First-principles data

SiC(110) [F-43m]/hexagonal BN(0001) stack; r2SCAN+rVV10; interface separation energy 0.373 J/m2; shortest interatomic distance across the interface 3.22 Å; interface dipole (ID) 0.495 eV
ZnSe(110)/MgAl2O4(110) stack; r2SCAN+rVV10; interface separation energy 1.00 J/m2; shortest interatomic distance across the interface 1.97 Å; interface dipole (ID) 0.960 eV
Ti5Si4(100)/K2PtCl6(111) stack; r2SCAN+rVV10 (remark: this method failed a lab check: work of separation); interface separation energy 2.10 J/m2
Sc3Bi on amorphous Al2O3; DFT (r2SCAN) (remark: a learned potential made the glass; this method failed a lab check: effective work function on HfO₂); effective metal work function 3.28 eV